Calculated properties

formula & space group & case & method & remark & result \\
\hline
monoclinic HfO2 & P21/c & Cu on Hf's site, charge 0, spin 1/2, about C1 symmetry, nucleus: Cu with 4 O at 1.81 to 1.89 Å, part of the defect, 3.06 Å from the atom with the most spin & r2SCAN on HSE06 geometries & not checked against measurements; a lower, rearranged state exists & C_Q(⁶³Cu) 82.0 MHz \\
cubic Au & Fm-3m, cubic & Ir solute–vacancy exchange jump into a neighboring Au site, 2.92 Å hop along (0, 0.5, 0.5) in fractional coordinates & RPBE + a wind-force scattering model & the same calculation in r2SCAN missed its lab check; may depend on the cell's size & electron-wind coefficient K = Z*_wind ρ for current along the jump (negative for a push along the electron flow) -405 μΩ·cm \\
wurtzite GaN & - & nitrogen vacancy (VN), charge +2, spin 1/2, about C3v symmetry, nucleus: N with 4 Ga at 1.88 to 2.00 Å, 3.3 Å from the atom with the most spin, mean of 3 alike & DD-PBE0 on HSE06 geometries & this charge is never the stable one & isotropic part of the nitrogen-14 hyperfine tensor 3.06 MHz; axial part b of the ¹⁴N hyperfine interaction (A∥ = a_iso + 2b) 1.12 MHz; ¹⁴N NQCC 0.63 MHz; net spin within the atom's Voronoi cell 0.021 electrons \\
pseudomorphic Al0.25Ga0.75N on GaN(0001) & - & N atom (bonded to 1 Al at 1.86 Å and 3 Ga at 1.96 to 1.99 Å; 2.4 Å from the defect's centre; 4.1 Å into the Al0.25Ga0.75N from the interface at the N face (000-1) of GaN) at interstitial H (charge -1; 5.4 Å into the Al0.25Ga0.75N from the interface at the N face (000-1) of GaN) in a stack & HSE06 ΔSCF & atoms' shifts narrowly missed their lab check; one small model of the interface; the alloy is an ordered stand-in & N 1s CLS vs. the same atom with the defect absent -0.64 eV \\
(Al, F) co-doped rutile TiO2 with 1 Al replacing Ti and 1 F replacing O in 8 formula units & - & lowest-energy configuration found, (001) film under 0% biaxial strain, space group Cm, ideal rutile axes with a ≤ b, single domain at 0 K and constant strain & r2SCAN+rVV10 with PBEsol's Born charges and ε∞ & this method missed its lab check; undoped rutile TiO2 comes out much too soft & average static dielectric constant 90.4; out-of-plane static dielectric constant 117; ε_s along a 77.1; static ε_r along b 77.1; static dielectric constant along c 117 \\
pristine β-Si3N4(0001) & - & surface Si atom (bonded to 4 N; 1.6 Å below the surface's top heavy atom; one of 9 alike) & r2SCAN+rVV10 & the surface is metastable, as it has a lower form & min. Si-N bond distance 1.68 Å; largest bonded Si–N distance 1.79 Å \\
Si(111), with one H on each top Si atom, then modified (H replaced by Br: 5.2 per nm²) & - & recoil ejection of Br from the surface, kick along the outward normal to the Br atom, which has 1 Br-Si bond to the surface and is outermost, 1.15 nm² cell at 0 K, one trajectory after a recoil of 4.904 eV & r2SCAN molecular dynamics & - & rise in potential energy 16.19 fs into the simulation 0.84 eV; rise in potential energy 33.79 fs into the simulation 1.81 eV; rise in potential energy 53.59 fs into the simulation 2.72 eV; rise in potential energy 82.19 fs into the simulation 3.68 eV; rise in potential energy 115.19 fs into the simulation 4.08 eV \\
monoclinic InGaZnO4 & P2/m, monoclinic & magnesium incorporated on the zinc sublattice neighboring the oxygen vacancy (MgZn–VO), cation-ordered cell, O site with 3 In + 1 Zn neighbours and average bond length 2.12 Å, M = 0 μB at charge +2, M = 1 μB at charge +1 & HISS & one charge is never the lowest (negative U); the pair isn't bound at some charges; this method missed its lab check & ε(+/2+) − E_v 3.32 eV; E_c − ε(+/2+) 0.72 eV \\
O(2×2)/Ru(0001) surface with hcp-site O at 1/4 ML coverage & - & surface Ru atom (bonded to 9 Ru, and to N of the adsorbate; 1.1 Å below the adsorbate-free surface's top heavy atom; one of 2 alike) beside intact adsorbed Sn(NMe2)4, at a coverage of 0.99/nm² & r2SCAN on r2SCAN+rVV10 geometries & at best metastable, as a reacted form is lower; a bond of the surface opens & Q_Bader of Ru (ground state) 0.17 e; final-state partial charge on Ru from Bader analysis, including the charge of the core hole -0.13 e; peak-to-peak variation of the initial-state ruthenium 3d5/2 shift among like atoms 0.11 eV \\
gaseous tris(ethylcyclopentadienyl)yttrium (Y(EtCp)3) & - & C atom (bonded to H, 2 C and Y; C-C 1.41 to 1.42 Å, C-Y 2.65 Å; one of 6 alike), molecule in isolation & r2SCAN ΔSCF on r2SCAN+rVV10 geometries & its lab check passed, but lacked some of these elements & C 1s BE (vs. E_vac, one-point calibration to experiment) 289.36 eV; C 1s XPS peak shift in binding energy, referenced to C with 4 bonded H neighbours in CH4 vapour -1.48 eV; initial-state contribution to the C 1s core-level shift relative to C bonded to 4 H in gas-phase CH4 0.36 eV; C 1s BE shift due to final-state effects, referenced to C with 4 bonded H neighbors in CH4 vapor -1.84 eV \\
an isolated pair of neutral Cl and Ba atoms & - & lowest electronic state found, relative to the separate atoms & scalar-relativistic CCSD(T) & not checked against measurements & potential energy of interaction with the atoms 0.4 Å apart 3038.9 eV; potential energy of interaction with the atoms 0.45 Å apart 2215.1 eV; potential energy of interaction with the atoms 0.5 Å apart 1662.8 eV; potential energy of interaction with the atoms 0.6 Å apart 966.2 eV; potential energy of interaction with the atoms 0.7 Å apart 586.1 eV; potential energy of interaction with the atoms 0.8 Å apart 382.0 eV \\
quartz (SiO2) & P3_221, trigonal & tellurium incorporated on the oxygen sublattice (TeO), spin magnetic moments of 1 and 0 μB in charge states +1 and 0, respectively & DD-r2SCAN & such values missed their lab check & vertical emission energy for radiative electron capture at charge state +1 5.10 eV; E_abs for electron photoemission to the conduction band from q = 0 (vertical) 7.06 eV; vertical emission energy for radiative capture of a hole by the defect in charge state 0 3.52 eV; Franck-Condon photoionization energy for hole release from charge +1 5.49 eV \\
reaction RuH2Cl(g) + e⁻ → RuH2⁺(g, rearranged) + Cl⁻(g) + e⁻ & - & - & CCSD(T)//ωB97X-D3(BJ) & not checked against measurements; a species has a lower, rearranged form & E_th (thermochemical, 0 K) 7.30 eV \\
scission of surface-bound MoO(CH3)Cl2 into surface-bound MoOCl2 and CH3 on Mo(110) & - & - & harmonic transition-state theory on r2SCAN+rVV10//rev-vdW-DF2 & the same calculation in rev-vdW-DF2 missed its lab check on barriers; a bond is so stretched that an adsorbate may be little more than its pieces; the barrier may be far too high, as the path may not begin at the reactant's lowest pose; further bonds break past the saddle & log10 of the rate constant of the forward reaction in s⁻¹ at 200 °C 9.8; log10 of the rate constant of the forward reaction in s⁻¹ at 300 °C 10.3; log10 of the rate constant of the forward reaction in s⁻¹ at 400 °C 10.6 \\
Al(CH3)3* + TaF5* → Al(CH3)3F* + TaF4* on Al3Ta(110) (Al termination) & - & - & rev-vdW-DF2 & this method missed its lab check; further bonds break past the saddle & activation energy relative to the separately adsorbed reactants 1.80 eV \\
crystalline Si3Ge (P-4m2) with 7.5×10²⁰ cm⁻³ of Bi impurities at 6.25% Ge-site occupancy & - & ordered alloy, periodically repeated neutral dopants, lattice constants fixed at the undoped r2SCAN values, no SOC & TASK on r2SCAN geometries & not checked against measurements & dopant-induced shift of the lowest CBM sublevel -0.255 eV; spectral weight carried by the lowest level arising from the conduction-band-edge splitting 88 %; ΔE_C on doping, 2nd-lowest sublevel of the split edge 0.312 eV; spectral weight (split conduction band edge, 2nd-lowest level) 9 % \\
Ba-substituted Pbca ZrO2 (antipolar orthorhombic), Ba/(all cations) = 3.12%, compensating O vacancy site fraction = 1.56% & - & in-plane cell vectors of the polar phase's (001) plane scaled by -3% biaxial strain, own orientation of lowest energy, one special quasi-random Zr31BaO63 cell & r²SCAN & not checked against measurements & smallest pseudocubic lattice constant 4.922 Å; median of the three pseudocubic lattice parameters 5.149 Å; max(a_pc, b_pc, c_pc) 5.339 Å \\
hexagonal Co & P6_3/mmc, hexagonal & carbon atoms inserted at random interstitial positions, 12.0 per 100 host sites, ferromagnetic initial configuration, static lattice, directionally averaged, two-current model & r2SCAN + Kubo-Greenwood on PBEsol geometries & not checked against measurements; spin mixing could raise it; functionals differ widely on it; this functional tends to overestimate metals' moments & residual resistivity ρ_0 66.7 μΩ·cm; residual resistivity per unit defect concentration 5.6 μΩ cm per % of sites \\
gas-phase dissociative electron attachment e⁻ + TaO(OMe)3 → Ta(OMe)3 + O⁻ & - & - & B2GP-PLYP-D3(BJ)//ωB97X-D3(BJ) & not checked against measurements & E_th (thermochemical, 0 K) 6.60 eV \\
H:Si0.5Ge0.5(100)-2×1 with both atoms of every dimer singly H-terminated & - & band of the Hf-Si stretch of Si bonded to three Ge and Hf (mixed with the motion of the slab's own bonds; Hf-Cl stretch of Cl bonded to Hf; one mode per cell) at the reacting site after the step Si-H* + HfCl4 → Si-HfCl3* + HCl, cell area 1.2 nm² & r2SCAN+rVV10 & not checked against measurements; this method's intensities are noisy on Si and Ge, and weak ones by twofold or more; one random arrangement of the alloy; the product may have lower forms; less sure, as it couples to atoms that were held & absolute IR intensity A per cell (E-field perpendicular to the surface) 7.4 km/mol \\
MoF2(a) + H(a) → MoF(a) + HF(a) on tetragonal MoSi2(112) (Si-terminated) & - & - & rev-vdW-DF2 & this method missed its lab check; the surface itself rearranges & activation energy relative to the separately adsorbed reactants 0.52 eV \\
zinc-blende BP & - & aluminum incorporated on the boron sublattice (AlB) & r²SCAN & - & net atomic charge of Al from Bader analysis, defect charge state 0 2.28 e \\
hexagonal ZrP & P63/mmc & - & RPBE//rev-vdW-DF2 & not checked against measurements & ΔG_f(200 °C) in the harmonic approximation, relative to solid Zr and black P -1.374 eV atom⁻¹; ΔG_f(300 °C) in the harmonic approximation, relative to solid Zr and black P -1.367 eV atom⁻¹; ΔG_f(400 °C) in the harmonic approximation, relative to solid Zr and black P -1.361 eV atom⁻¹ \\
gas-phase dissociation Ru(EtCp)Me(CO)⁺ → Ru(EtCp)Me⁺ + CO & - & - & ωB97M-V//ωB97X-D3(BJ) & not checked against measurements & energy of dissociation at 0 K 1.46 eV \\
gaseous SiH2F2 & - & name: difluorosilane & r2SCAN-D4//ωB97X-D3(BJ) & this method's mean absolute error is over its lab check's limit; the ion is at best metastable & adiabatic electron affinity E_ea -0.64 eV \\
amorphous form of Ga2O3 & - & O atom (neighbours Ga at 1.90 Å (which has 4 O), Ga at 1.93 Å (4 O), Ga at 1.99 Å (4 O); 2.31 Å from the defect) at an O vacancy holding one H (charge +1; as H on metal; the missing O was bonded to 3 Ga; nearest metals Ga at 1.7 Å, Ga at 2.0 Å, Ga at 2.0 Å, Ga at 2.9 Å and Ga at 3.1 Å) & LAK ΔSCF on r2SCAN geometries & not checked against measurements; a learned potential made the glass; without the cell's charged background, about 0.2 eV higher per unit of positive charge & ΔE_B(O 1s) with respect to the pristine-film O average 1.20 eV \\
hydroxylated monoclinic ZrO2(-111) with 4.5 bridging OH nm⁻² & - & reaction O-H* + Ru(EtCp)2 → O-Ru(EtCp)* + EtCpH (Ru(EtCp)2 = bis(ethylcyclopentadienyl)ruthenium) at a full inhibitor layer of acetylacetone (enol) (bound by Hacac + OH* → C5H7O2* + H2O; 3.0 per nm²), less one molecule per cell,, surface cell area 1.33 nm², p = 10 Pa & transition-state theory on optB88-vdW//r2SCAN+rVV10 & not checked against measurements; no saddle was found; the products lie above the transition state; the reference layer relaxed to a lower form; with estimated vibrations & log₁₀ of the net reaction rate per surface site (s⁻¹) at 150 °C, side reactions ignored -11.4; log₁₀ of the net reaction rate per surface site (s⁻¹) at 250 °C, side reactions ignored -9.5; log₁₀ of the net reaction rate per surface site (s⁻¹) at 350 °C, side reactions ignored -8.3 \\
In-Ga-Zn oxide (amorphous, 2:1:3 metal atomic ratio) & - & In atom (bonded to 5 O at 2.03 to 2.36 Å), defect-free, melt-quenched sample 2 & HSE06 on r2SCAN geometries & such values missed their lab check, which had only other elements; a learned potential made the glass & C_Q(¹¹⁵In) -213 MHz \\
W substituting for Ga near the a-Al2O3/a-InGaZnO4 interface & - & 6.7 Å into the a-InGaZnO4 from interface 1 & HSE & one site in one model; shallow levels aren't counted; includes a wider rearrangement of the stack & most stable charge state over the full E_F range of the a-InGaZnO4 bandgap 3 e \\
4H-SiC & P63mc & N on C's site next to interstitial N, 4H polytype, charge 0, Cs symmetry, local vibrational mode: the 2nd highest of 5 & HSE06 at r2SCAN's lattice & - & ν_harm 1081 1/cm \\
CpH adsorbed on N-terminated ε-TaN(10-11) & - & - & RPBE//rev-vdW-DF2 & the same calculation in rev-vdW-DF2 missed its lab check on binding energies & harmonic ΔG_ads at 200 °C, 10 Pa 0.18 eV; harmonic ΔG_ads at 300 °C, 10 Pa 0.47 eV; harmonic ΔG_ads at 400 °C, 10 Pa 0.76 eV \\
borophosphosilicate glass (BPSG) with 3 B and 2 P atoms per 14 Si atoms (Si28B6P4O75 cell) & - & reaction Si-O + H2 → Si-H + H-O of one molecule with one Si-O bond, one site chosen for a low-lying TS, d(Si–O) = 1.61 Å, ∠Si–O–Si = 149°, 4 O on the attacked Si, 2 Si on the leaving O & r2SCAN+rVV10 & not checked against measurements; the glass is a bond-switching model & ΔE(free molecule + empty glass → pre-reaction complex) 0.12 eV \\